Simulation summary

| Compound | Symmetry | System | measured | Theory | Remark | Result |
|---|---|---|---|---|---|---|
| elpasolite Cs2KAlF6 | - | - | - | HSE | - | volume 17.9 Å³/atom |
| Cs2H17 | P3, #143 | - | - | DD-r2SCANH with spin-orbit coupling | - | excess of the least direct gap over the band gap by DD-r2SCANH 0.12 eV |
| Ba2SrSnSe4 | P2/m | - | - | r2SCAN+rVV10 | - | volume 32.4 Å³/atom |
| Cs2TaBr4F2 | C2/m, #12 | - | - | r2SCAN+rVV10 | - | shear modulus 7 GPa; Young's modulus 17 GPa |
| CsBiO2 | P21/c, #14 | - | - | r2SCAN+rVV10 | - | volume 22.7 Å³/atom |
| Rh2TeBr5 | P-1, #2 | gap: HSE06, wavelength: 589, thickness: 500 | - | r2SCAN+D4 with independent particles and HSE06's gap, where absorption reaches 1 per μm | by direct transitions alone, 0.19 eV above the indirect gap | photon energy at which absorption reaches 1 per μm 1.95 eV |
| BaSr2WO6 | R3 | - | - | r²SCAN | - | bulk modulus 108 GPa |
| Eu2GeS4 | P21/m, #11 | - | density 4.8 g/cm³ (Sr2GeS4 type, X-ray density) | r2SCAN+rVV10 | - | density 4.91 g/cm³; energy above competing phases 67 meV/atom; cohesive energy 4.58 eV/atom |
| chromous chloride | I41/amd, #141 | - | - | r2SCAN+U | - | spin polarisation of a current along its best direction 0.0 %; largest altermagnetic splitting 0.00 eV; mean altermagnetic splitting 0.000 eV; lead of the best altermagnetic order over the best other -0.1 meV per magnetic atom |
| YTi6Cl16 | Pnnm, #58 | - | - | r2SCAN+rVV10 | the magnetic order is undecided | largest atomic moment 0.74 μB; magnetisation 0.02 T; size of the spin polarisation at Fermi level 100 % |
| Y2Pt6Cu11 | R-3m, #166 | - | - | r²SCAN | - | volume 14.5 Å³/atom |
| Li2Mn5F12 | C2/m, #12 | - | - | GGA-PBE | - | largest atomic moment 4.19 μB; magnetisation 0.69 T; lead of parallel spins over the best other order -30 meV per magnetic atom |
| SrGaOsO5 | C2/c | - | - | r²SCAN | - | density 6.79 g/cm³; cohesive energy 5.40 eV/atom |
| Na2W5O16 | Fmm2 | - | - | r²SCAN | - | net magnetic moment 0.00 μB/atom |
| cubic nickel(II) oxide | - | - | density 6.898 g/cm³ (bunsenite, 298 K), cohesive energy 4.7237 eV per atom (cubic, 0 K) | r²SCAN | - | density 6.88 g/cm³; energy above competing phases -98 meV/atom; cohesive energy 4.91 eV/atom |
| Ni7O8 | P4/mmm, #123 | - | - | r2SCAN+U | - | volume 9.5 Å³/atom |